DFT results

[r²SCAN+U] Cu2SrO2 (I41/amd, tetragonal): elongation of the equilibrium shape = 1.14, flatness of the equilibrium shape = 1, share of the equilibrium shape on its main form of face = 60 %, mean surface energy of the equilibrium shape = 0.80 J/m², formation energy of a 5 nm particle = -1.509 eV per atom, sphericity of the equilibrium shape = 0.882
[a search for surface states (r²SCAN)] V3InO9 (C2/c, monoclinic) (remark: may differ on a face or cut of like energy; a learned potential puts a cut that couldn't be used 0.12 J/m² lower): calculated reach of empty surface states into the gap = 0.16 eV, calculated reach of filled surface states into the gap = 0.41 eV, calculated part of the gap that surface states fill = 0.57 eV
[r2SCAN] HfZr3C4 (Pm-3m), dilute Zn solute: heat of solution of Zn = 2.62 eV, heat of solution of Zn at saturation = 2.85 eV, change of volume by one atom of Zn = 11.5 Å³
[r2SCAN] MgNb2O6 (P42/mnm), (211) surface: surface energy = 1.2 J/m²
[r²SCAN+rVV10] Sn11MnPb4Te16 (20-1) (Cm, monoclinic): surface energy = 0.3 J/m²
[HSE06] K2ZnF4 (potassium tetrafluorozincate) (I4/mmm, tetragonal): calculated band gap = 6.8 eV
[r²SCAN+DMFT at 600 K with a fixed double counting] CoFe5 (Cmmm, orthorhombic), double counting: fixed, kelvin: 600: magnetic ions' share of the states at the poorer edge of the gap by DMFT, taken as 0 if there is no gap or a wide band sets it = 0.00 %
[r2SCAN] Mg5Au4Ge (P4/mmm), (110) surface: work function = 4.0 eV
[r²SCAN+rVV10] Al3PdSc3Si2 (P-62m, hexagonal): shear modulus = 79 GPa, Young's modulus = 193 GPa
[HSE06] normal spinel magnesium aluminate: complexity factor of the electrons in HSE06 = 1, electron mass in HSE06, in the lightest direction = 0.39 mₑ, electron mass in HSE06, in the heaviest direction = 0.39 mₑ, least vertical distance from the electrons' band to the next, near its edge, in HSE06 = 2.82 eV, assured complexity factor of the electrons in HSE06 = 1, assured density-of-states mass of the electrons in HSE06 = 0.39 mₑ
[r2SCAN] Al4Ca (112) (I4/mmm, tetragonal): work function = 4.0 eV
[r2SCAN] Co7Fe (P-6m2, hexagonal): volume = 11 Å³ per atom